Simulation summary

Q: What does DFT (r2SCAN) give for Y₂RhCu₃Ge₄ (P-4m2, #115)?
A: The permittivity at 633 nm (ε1) is -2.9 and the permittivity at 633 nm (ε2) is 16.

Q: What does DFT (r2SCAN) give for Zr₃In (Pm-3m, #221)?
A: The permittivity at 633 nm (ε1) is -1.4 and the permittivity at 633 nm (ε2) is 21.

Task: estimate the DFT (r2SCAN) result for La₂Zn₇Al (P-4m2, #115).
Answer: permittivity at 633 nm (ε1) -3.0 and permittivity at 633 nm (ε2) 18

Task: estimate the DFT (r2SCAN) result for MgAu₆Ga (P4/mmm, #123).
Answer: permittivity at 633 nm (ε1) -8.9 and permittivity at 633 nm (ε2) 10

Task: estimate the DFT (r2SCAN) result for Nb₂RhIr₅ (Pbam, #55).
Answer: permittivity at 633 nm (ε1) 20 and permittivity at 633 nm (ε2) 46

Task: estimate the DFT (r2SCAN) result for Ca5Pd2Au2 (Cmce).
Answer: permittivity at 633 nm (ε1) -7.6 and permittivity at 633 nm (ε2) 12

Task: estimate the DFT (r2SCAN) result for Sr₃Pt₃Al (Cmcm, #63).
Answer: permittivity at 633 nm (ε1) -2.9 and permittivity at 633 nm (ε2) 9.0

Task: estimate the r2SCAN+rVV10 result for PaOBrCl (R3m, #160).
Answer: permittivity at 633 nm (ε1) 3.4 and permittivity at 633 nm (ε2) 0.01

Q: What does DFT (r2SCAN) give for V₂FeRh (P4/mmm, #123)?
A: The permittivity at 633 nm (ε1) is -4.7 and the permittivity at 633 nm (ε2) is 25.

Task: estimate the DFT (r2SCAN) result for Pd₅AgP₂ (Immm, #71).
Answer: permittivity at 633 nm (ε1) -5.6 and permittivity at 633 nm (ε2) 15

Task: estimate the DFT (r2SCAN) result for Zr2Ni3Si4 (Cmce).
Answer: permittivity at 633 nm (ε1) 4.7 and permittivity at 633 nm (ε2) 18

Q: What does r2SCAN+rVV10 give for SrIrSb (C2/m)?
A: The permittivity at 633 nm (ε1) is -0.30 and the permittivity at 633 nm (ε2) is 16.

Q: What does DFT (r2SCAN) give for La₃Cu₂Sn₄ (C2/m, #12)?
A: The permittivity at 633 nm (ε1) is 2.3 and the permittivity at 633 nm (ε2) is 15.

Q: What does DFT (r2SCAN) give for Sc₂MgRu (P4/mmm, #123)?
A: The permittivity at 633 nm (ε1) is -1.5 and the permittivity at 633 nm (ε2) is 19.

Task: estimate the DFT (r2SCAN) result for MoZn₂Al (P4/mmm, #123).
Answer: permittivity at 633 nm (ε1) 4.3 and permittivity at 633 nm (ε2) 12

Q: What does DFT (r2SCAN) give for SrY3Ir8 (R3m)?
A: The permittivity at 633 nm (ε1) is -13 and the permittivity at 633 nm (ε2) is 34.

Q: What does DFT (r2SCAN) give for HfNi2Cu (Pmmn)?
A: The permittivity at 633 nm (ε1) is 1.6 and the permittivity at 633 nm (ε2) is 23.

Task: estimate the r2SCAN+rVV10 result for PdTe₂Se₂ (C2/m, #12).
Answer: permittivity at 633 nm (ε1) -3.8 and permittivity at 633 nm (ε2) 15

Task: estimate the DFT (r2SCAN) result for YPdZn₄ (F-43m, #216).
Answer: permittivity at 633 nm (ε1) -6.1 and permittivity at 633 nm (ε2) 44

Q: What does DFT (r2SCAN) give for Sc₆GaBi₂ (P-62m, #189)?
A: The permittivity at 633 nm (ε1) is 3.2 and the permittivity at 633 nm (ε2) is 19.

Q: What does DFT (r2SCAN) give for Y₂Au₂Ga₃ (C2/m, #12)?
A: The permittivity at 633 nm (ε1) is -3.2 and the permittivity at 633 nm (ε2) is 20.

Task: estimate the DFT (r2SCAN) result for Sc₂MgRh (P4/mmm, #123).
Answer: permittivity at 633 nm (ε1) -4.2 and permittivity at 633 nm (ε2) 15

Q: What does r2SCAN+rVV10 give for Sn₃Se₂S (Immm, #71)?
A: The permittivity at 633 nm (ε1) is 17 and the permittivity at 633 nm (ε2) is 37.

Task: estimate the DFT (r2SCAN) result for one-dimensional long-period superstructure PdCu3 (P4/mmm).
Answer: permittivity at 633 nm (ε1) -10 and permittivity at 633 nm (ε2) 16